Computed values

Crystal  Space group  Case  Functional  Result  lab value
CdInGaTe4  I-4  -  r2SCAN+rVV10  formation energy per atom -0.5 eV per atom  -
Ta2AuBe2  Cmmm  -  r²SCAN  net magnetic moment μ 0.0 μ_B/atom  -
lithium platinum phosphide (Li$_{2}$PtP)  R3m  -  phonons alone in r2SCAN, at 300 K  electron MFP at 300 K from r²SCAN 6.6 nm  -
SrNbO$_{3}$F  Cmc2$_{1}$  -  HSE  calculated minimum direct energy gap 5.37 eV  -
Na$_{3}$TlBr$_{3}$Cl  Pm$\bar{3}$m  -  r2SCAN+rVV10  cell volume per atom 29 Å³ per atom  -
PtCdIn intermetallic  F$\bar{4}$3m  -  r²SCAN  width of the spectral range with hyperbolic behavior 0.00 eV; chroma 22; CIE L* 90; a* value -3; b* value 21; minimum plasma energy over polarizations 7.74 eV  -
Os2AlSi  Fm-3m  -  time-dependent r2SCAN  main EELS peak energy (TDDFT) 25.3 eV  -
LiMg$_{2}$In$_{2}$ intermetallic  Cmcm  no spin  r²SCAN  cell volume per atom 22 Å³ per atom  -
Ti$_{4}$CNF$_{4}$  P2/m  -  r2SCAN+rVV10  width of the transparency window above the lowest plasmon 0.00 eV; width of the spectral range with hyperbolic behavior 1.35 eV; chroma 4; CIE L* 77; a* value 0.00; b* value 4  -
GaTeCl  Pnnm  -  HSE06+D3  calculated minimum direct energy gap 3.18 eV; theoretical density 4.64 g/cm3; energy relative to competing phases -45 meV/atom  GaTeCl (phase not stated): density = 4.17 g/cm³
K2NbSbO6  I4/mmm  -  r²SCAN  formation energy per atom -2.3 eV per atom  -
Ca$_{8}$Si$_{19}$O$_{40}$F$_{12}$  P1  -  r²SCAN  cell volume per atom 14 Å³ per atom  -